We ran transition-state theory on r²SCAN+rVV10 on the reaction O-H* + MoOF4 → O-MoOF3* + HF at a full inhibitor layer of acetic acid (bound by AcOH + OH* → C2H3O2* + H2O; 3.4 per nm²) on a-SiO2 (4.1 OH/nm²) (10 Pa gas pressure, 1.45 nm² cell) (remark: not checked against measurements; one patch of a glass that a learned potential made; the slab has a lower form; with estimated vibrations) and found that its log10 of the site-normalized net reaction rate in s⁻¹ at 250 °C, with competing channels neglected is -6.9, its log10 of the site-normalized net reaction rate in s⁻¹ at 400 °C, with competing channels neglected is -5.5 and its log10 of the site-normalized net reaction rate in s⁻¹ at 550 °C, with competing channels neglected is -4.6.
When the reaction O-[C4H12NSi]* + WF6 → O-WF5* + [C4H12NSi]F at a full inhibitor layer of bis(dimethylamino)dimethylsilane (bound by SiMe2(NMe2)2 + H* → SiC4H12N* + C2H7N; 1.8 per nm²) on a-Al2O3 (7.2 OH/nm²) (10 Pa gas pressure, 1.11 nm² cell) is calculated with transition-state theory on HSE06-D3(BJ)//r²SCAN+rVV10 (remark: not checked against measurements; an unconfirmed saddle; one patch of a glass that a learned potential made; the slab has a lower form; with estimated vibrations), the log10 of the site-normalized net reaction rate in s⁻¹ at 250 °C, with competing channels neglected is -11.1, the log10 of the site-normalized net reaction rate in s⁻¹ at 400 °C, with competing channels neglected is -8.6 and the log10 of the site-normalized net reaction rate in s⁻¹ at 550 °C, with competing channels neglected is -7.0.
We ran transition-state theory on ωB97M-V//r²SCAN+rVV10 on the reaction [C5H7O2]* + HfCpCl3 → Cl* + [C5H7O2]Hf(C5H5)Cl2 (HfCpCl3 = trichloro(cyclopentadienyl)hafnium) at a full inhibitor layer of acetylacetone (enol) (bound by Hacac + NH2* → C5H7O2* + NH3; 3.4 per nm²) on amorphous Si3N4 with surface densities of 4.3 NH2 and 4.3 NH per nm² (10 Pa gas pressure, 1.16 nm² cell) (remark: not checked against measurements; from a constrained structure, not a true saddle; its edge-sharing tetrahedra may be unusually reactive; one patch of a glass that a learned potential made; the final products' energy is unknown; the slab has a lower form; with estimated vibrations) and found that its log10 of the site-normalized net reaction rate in s⁻¹ at 150 °C, with competing channels neglected is -40.9, its log10 of the site-normalized net reaction rate in s⁻¹ at 250 °C, with competing channels neglected is -33.8 and its log10 of the site-normalized net reaction rate in s⁻¹ at 350 °C, with competing channels neglected is -29.0.
We ran transition-state theory on rev-vdW-DF2//r²SCAN+rVV10 on the reaction [S]* + AlMe2(OiPr) → Me* + [S]AlMe(OiPr)* (AlMe2(OiPr) = isopropoxodimethylaluminium) at a full inhibitor layer of butanethiol (bound by BuSH → C4H9* + S* + ½ H2; 2.7 per nm²) on bare (110) face of tungsten (10 Pa gas pressure, 1.48 nm² cell) (remark: not checked against measurements; an unconfirmed saddle; the product can fall back, so it assumes a further step that takes 1 s; the separated products may be too high; with estimated vibrations) and found that its log10 of the site-normalized net reaction rate in s⁻¹ at 150 °C, with competing channels neglected is -18.5, its log10 of the site-normalized net reaction rate in s⁻¹ at 250 °C, with competing channels neglected is -18.0 and its log10 of the site-normalized net reaction rate in s⁻¹ at 350 °C, with competing channels neglected is -17.6.
When the reaction [C2H5O]* + HfI4 → I* + [C2H5O]HfI3 at a full inhibitor layer of ethanol (bound by EtOH → C2H5O* + ½ H2; 5.7 per nm²) on bare Ru(0001) (1.57 nm² cell, gas at 10 Pa) is calculated with transition-state theory on optB88-vdW//r²SCAN+rVV10 (remark: not checked against measurements; a lower path may exist; from a constrained structure, not a true saddle; the separated products may be too high; the top may be a constrained point on the way into the layer; with estimated vibrations), the log10 of the site-normalized net reaction rate in s⁻¹ at 150 °C, with competing channels neglected is -7.5, the log10 of the site-normalized net reaction rate in s⁻¹ at 250 °C, with competing channels neglected is -6.3 and the log10 of the site-normalized net reaction rate in s⁻¹ at 350 °C, with competing channels neglected is -5.4.
When the reaction MoCl5 → MoCl4* + Cl* at a full inhibitor layer of acetic acid (bound by AcOH + OH* → C2H3O2* + H2O; 6.7 per nm²), less one molecule per cell, on a-HfO2 (6.7 OH/nm²) (10 Pa gas pressure, 1.19 nm² cell) is calculated with transition-state theory on optB88-vdW//r²SCAN+rVV10 (remark: not checked against measurements; a higher saddle may lie on the way; an unconfirmed saddle; one patch of a glass that a learned potential made; other bonds change too; the product can fall back, so it assumes a further step that takes 1 s; with estimated vibrations), the log10 of the site-normalized net reaction rate in s⁻¹ at 250 °C, with competing channels neglected is -23.3, the log10 of the site-normalized net reaction rate in s⁻¹ at 400 °C, with competing channels neglected is -18.6 and the log10 of the site-normalized net reaction rate in s⁻¹ at 550 °C, with competing channels neglected is -16.7.